First-principles data

* restructured variant of non-crystalline Si3N4 carrying both NH and F, one impact of a neutral 15 eV Ar atom, normal incidence, aimed 0.1 Å from the highest Si atom, on a line passing 0.69 Å from an F 0.6 Å above the top and 0.10 Å from an Si 0.8 Å below the top, slab at 0 K: r2SCAN molecular dynamics (remark: not checked against measurements; one trajectory, not a mean; a learned potential made the glass) kinetic energy of the reflected Ar 1.95 eV, share of its energy that the reflected Ar keeps 13.0 %, exit angle of the reflected Ar (from the normal) 48 degrees, scattering angle of the reflected Ar (from its incident direction) 132 degrees
* SiCl3 on Si-terminated IrSi(011) (cell axes b < a < c) pre-covered with 10.2 P/nm², periodic surface cell of 1.57 square nanometres: rev-vdW-DF2 (remark: this method missed its lab check on clean surfaces; the surface itself rearranges; an adsorbed state may be short-lived) formation energy (against HCl(g), SiH4(g) and H2(g)) -3.01 eV, change in adsorption energy from the clean surface (positive if weaker) 0.92 eV
* tetragonal STO, substitutional Rh impurity at the Ti site, total magnetization (μB): 2 for q = +1, 1 for q = 0: r²SCAN (remark: the carrier changes its orbital on the way; depends on the cell's size; may include a distortion of the host itself; such barriers missed their lab check, and real ones can be far lower) Marcus capture barrier (electron capture at charge +1) 0.36 eV, Marcus capture barrier (hole capture at charge 0) 0.01 eV
* bare TaC(100) with adsorbed ethanol, associative (non-dissociative) adsorption at 0.78 nm⁻²: r2SCAN+rVV10 (remark: this method missed its lab check) adsorption energy (negative if bound) -1.05 eV
* initially bare rutile TiO2(110) surface at HBr coverage of 5.2 nm⁻², removal of one surface atom as H2O(g), in-plane supercell area: 1.15 nm2: RPBE//r2SCAN+rVV10 (remark: not checked against measurements; a rebuilt layer, which a real surface needn't reach; an upper bound; sensitive to the slab's thickness) removal energy (at the easiest site found, with any ligands taken from the surface) 0.15 eV
* wurtzite gallium(III) nitride, substitutional Ca impurity at the Ga site next to a substitutional As impurity at the N site, ground-state structure at each charge state q: HSE (remark: not checked against measurements) relaxation volume (charge +2, Fermi level at the valence band top) 25.4 Å³, relaxation volume (charge +2, Fermi level at the conduction band bottom) 37.6 Å³, slope of the formation energy with tensile biaxial strain in the (001) plane (charge +2, Fermi level at the valence band top) -457 meV/%, slope of the formation energy with tensile strain under uniaxial stress along [100] (charge +2, Fermi level at the valence band top, minimum over orientations) -229 meV/%, slope of the formation energy with tensile strain under uniaxial stress along [100] (charge +2, Fermi level at the valence band top, maximum over orientations) -41 meV/%
* bare rutile SnO2(110), ordered monolayer of the thiol C6H6S (R-SH → RS* + H*, R = phenyl, H* on a surface anion), 3.11 molecules per nm², 2 per cell: rev-vdW-DF2 (remark: this kind of calculation missed its lab check; sensitive to the slab's thickness) monolayer thickness (from the uncoated surface's top atom to the molecules', not counting H) 4.1 Å
* a free-standing (0001) film of 7 cation layers cut from α (corundum, R-3c) Al2O3, indexed on a 4.8 × 4.8 × 13.0 Å cell, 2×2 cell, bare, doped with 1 La for Al per 78 Å² cell, dopants in the outermost cation layer: r2SCAN+rVV10 (remark: this method missed its lab check) segregation energy from the film's middle (negative if favorable) -4.804 eV per La
* N-vacancy defect near the interface between SiO2 and GaN(1-100), 6.2 Å into the GaN from interface 1, total charge +1, reaction: the N vacancy + H2 → 2 H on its cations: HSE (remark: one path at one site in one model; the start is hardly a minimum; not checked against measurements) forward barrier 0.02 eV, reaction energy (final less initial state) -1.91 eV
* amorphous In-Zn oxide (In:Zn = 1:2), O atom (neighbours Zn at 1.98 Å (which has 4 O), In at 2.18 Å (5 O), In at 2.23 Å (6 O), Zn at 2.24 Å (3 O); 3.2 Å from the defect) at an O vacancy (charge 0; the missing O was bonded to 3 Zn; nearest metals Zn at 1.5 Å, Zn at 1.7 Å, Zn at 1.7 Å, Zn at 2.9 Å and Zn at 3.2 Å): r²SCAN (remark: not checked against measurements; a learned potential made the glass; with the core hole its sign may differ) initial-state O 1s binding-energy shift (relative to its element's mean in the defect-free film) 0.10 eV, initial-state O 1s binding-energy shift (relative to the same atom without the defect) -0.19 eV
* bare InP(110) surface, Cl atom (in Cl3Si; bonded to Si; one of 3 alike) of reacted SiCl4 (split into Cl3Si (on P) and Cl (on In)), 0.68 nm⁻² coverage: PBEsol ΔSCF on r2SCAN+rVV10 geometries (remark: not checked against measurements; other products may be lower) core-level Cl 2p3/2 binding-energy shift (relative to Cl bonded to Si in gaseous SiCl4) -1.71 eV
* surface reaction SiHCl3_ad → SiCl3_ad + H_ad on Si-terminated NiSi2(111) in the presence of 8.7 coadsorbed Cl per nm², periodic surface cell of 1.15 square nanometres: harmonic transition-state theory on optB88-vdW//rev-vdW-DF2 (remark: the same calculation in rev-vdW-DF2 missed its lab check on clean surfaces' barriers; the barrier may be too high, as the path starts above the reactants' lowest state; the surface itself rearranges; the layer rearranges into a higher form than its reference, and a lower one may exist; may be too fast, as any rise to the separated fragments isn't counted) log10 of the reaction probability per collision from the gas (300 °C, if the layer doesn't block it) -22.6
* surface-fluorinated bixbyite In2O3(111) (F coverage: 3.4 atoms/nm²), reaction In* + 3 F* + 3 HI(g) → In vacancy + InI3(g) + 3 HF(g) at a top In atom (originally bonded to 3 O and 3 F), in-plane supercell area: 1.78 nm2: HSE06-D3(BJ)//r2SCAN+rVV10 (remark: r2SCAN+rVV10 missed its lab check on which materials etch) overall reaction energy per atom removed 2.90 eV
* the reaction Si3H8* → SiH3SiHSiH3* + H* on Si-terminated TaSi2(10-12) precovered with 11.8 Si per nm², 1.53 nm² cell: r2SCAN+rVV10//rev-vdW-DF2 (remark: not checked against measurements) reaction energy (each species adsorbed separately) -1.47 eV
* a-In-Zn-O (cation ratio In:Zn = 1:3), Zn atom (bonded to 4 O and 1 H; to 4 O without the defect; 1.97 Å from the defect) at an O vacancy holding one H (charge +1; as H on metal; the missing O was bonded to 4 Zn; nearest metals Zn at 1.9 Å, Zn at 2.0 Å, Zn at 2.0 Å, Zn at 3.0 Å and Zn at 3.5 Å): LAK on r2SCAN geometries (remark: such values missed their lab check; a learned potential made the glass) quadrupole coupling C_Q of ⁶⁷Zn 11.0 MHz
* gaseous Rh(NH3), name: amminerhodium: CCSD(T)//ωB97X-D3(BJ) (remark: not checked against measurements; spin-contaminated) adiabatic electron affinity (the anion is in loosely held pieces) 0.52 eV